DFT results

We ran DFT (PBEsol) on tellurium at the iodine position in cesium dichloroiodide in R-3m (on 1 of 8 sublattice sites) and found that its net magnetic moment of the simulation cell (spin only) is 1 Bohr magnetons and its largest atomic spin magnetic moment is 0.308 Bohr magnetons.
When Li substituting for Mg in MgSc4CdAl2 in R-3m (1 in 4) is calculated with r2SCAN meta-GGA, the DOS within ~0.4 eV of EF is 0.656 states/eV per atom.
When a neutral arsenic-on-phosphorus antisite defect in Al2PAs in Pmn2_1 (cell size N_atoms = 32) is calculated with DFT (PBEsol), the average outward displacement of the defect's nearest neighbors is 0.061 Å and the largest host-atom relaxation distance is 0.062 Å.
When a neutral Se vacancy in Cd2SSe in P-4m2 (under +1.5% of biaxial strain in the (001) plane, 32-atom cell, from the pure elements) is calculated with DFT-LDA (remark: doubtful: it includes the strain energy of another functional's geometry), the defect formation energy is 3.00 eV.
When Pb4Te2SSe in Pmmm is calculated with r2SCAN meta-GGA, the atomic volume is 31.7 Å³ per atom.
We ran optB88-vdW on a neutral S-on-Sn antisite (site 3 of 4) in Sn4SSe7 in Pm (24-atom cell, from the pure elements) (remark: doubtful: it includes the strain energy of another functional's geometry) and found that its defect formation energy is 2.10 eV.
We ran DFT-LDA on nitrogen at the oxygen position in rhombohedral lanthanum aluminate in R-3c (16.7% N doping) and found that its net magnetic moment of the simulation cell (spin only) is 1 Bohr magnetons and its largest atomic spin magnetic moment is 0.527 Bohr magnetons.
We ran DFT (PBEsol) on the (10-10) surface of hexagonal manganese antimonide (14.2 Å slab) and found that its net magnetic moment μ is 1.65 Bohr magnetons per atom.